First-principles data

MAX-phase Ti2GaN, single Ga ↔ Ti site swap, charge: 0 | DFT (r2SCAN) | antisite pair formation energy (nearby sites): 4.08 eV